Crystal  Symmetry  Case  Functional  Remark  Isotropic hyperfine parameter a for ²⁷Al [MHz]  ²⁷Al anisotropic hyperfine constant b (A∥ = a + 2b) [MHz]
θ-Al<sub>2</sub>O<sub>3</sub>  C2/m  H at an interstitial site complexed with Al-site Si, charge +1, spin 1/2, on the Al site with 4 O at a mean 1.77 Å, about C1 symmetry, nucleus: Al with 6 O at 1.86 to 1.99 Å, 4.0 Å from the atom with the most spin  PBEsol on HSE06 geometries  this charge is never the stable one; the isotropic part lacks core polarization  25.2  1.71
wurtzite AlN  P6<sub>3</sub>mc  H at an interstitial site complexed with Al-site Ti, charge -2, spin 1, about Cs symmetry, nucleus: Al with 4 N at 1.83 to 1.91 Å, 3.23 Å from the atom with the most spin, mean of 2 alike  DD-PBE0 on HSE06 geometries  the isotropic part lacks core polarization  5.49  0.52